{"formula": "orthorhombic hafnium dioxide", "sg": "Pca21", "case": "La-H pair (La(Hf)–H(i)), charge +1, spin 1/2, about C1 symmetry, nucleus: Hf with 7 O at 2.02 to 2.26 Å, 4.02 Å from the atom with the most spin", "xc": "HSE", "remark": "a lower, rearranged state exists; the electron may be partly the host's own; the isotropic part lacks core polarization", "isotropic ¹⁷⁷Hf hyperfine coupling a [MHz]": 14.7, "axial ¹⁷⁷Hf hyperfine coupling b (A∥ = a + 2b) [MHz]": 4.84}
{"formula": "HfZrO4", "sg": "Pc", "case": "F on O's site next to Si on Hf's site, polar orthorhombic phase, Hf and Zr in alternate (001) planes, charge 0, spin 1/2, on the O site with 2 Hf and 1 Zr at a mean 2.11 Å, about C1 symmetry, nucleus: Hf with 7 O at 2.03 to 2.26 Å, 3.39 Å from the atom with the most spin", "xc": "HSE", "remark": "this charge is never the stable one; the isotropic part lacks core polarization", "isotropic ¹⁷⁷Hf hyperfine coupling a [MHz]": 15.8, "axial ¹⁷⁷Hf hyperfine coupling b (A∥ = a + 2b) [MHz]": 1.04}